Computed values

With PBEsol, we obtain for Al4AsBi3 [P-4m2] a bulk modulus of 48 GPa. With LDA, we obtain for SnInAu<sub>2</sub> [P-6m2] (cell parameters taken from Au<sub>2</sub>AgSn) a calculated band gap of 0.00 eV.